{"compound": "AlRh", "space_group": "Pm-3m, cubic", "system": "freestanding nanowire (growth direction [100], diameter 1.46 nm), 38-atom Al19Rh19 repeat unit", "method": "PBEsol on rescaled r2SCAN geometries", "remark": "not checked against measurements", "per-atom excess energy E_exc vs. bulk (0 K) [eV/atom]": 0.558, "excess energy normalized by the nominal surface area at 0 K [J/m^2]": 2.49}
{"compound": "Co", "space_group": "P63/mmc, hexagonal", "system": "freestanding nanowire (growth direction [2-1-10], diameter 0.98 nm), 18-atom repeat unit", "method": "r2SCAN on rescaled PBEsol geometries", "remark": "not checked against measurements", "per-atom excess energy E_exc vs. bulk (0 K) [eV/atom]": 0.705, "excess energy normalized by the nominal surface area at 0 K [J/m^2]": 2.64}
{"compound": "NiAl", "space_group": "Pm-3m", "system": "free-standing 1.15 nm diameter [110] nanowire, 36 atoms per repeat, as Al18Ni18", "method": "r2SCAN", "remark": "not checked against measurements; magnetic here, unlike the bulk, perhaps spuriously", "per-atom excess energy E_exc vs. bulk (0 K) [eV/atom]": 0.598, "excess energy normalized by the nominal surface area at 0 K [J/m^2]": 2.36}
{"compound": "Au", "space_group": "Fm-3m, cubic", "system": "free-standing (100) slab, 0.62 nm thick,, thickness of 3 atomic planes", "method": "PBEsol on rescaled r2SCAN geometries", "remark": "not checked against measurements", "per-atom excess energy E_exc vs. bulk (0 K) [eV/atom]": 0.417, "excess energy normalized by the nominal surface area at 0 K [J/m^2]": 1.20}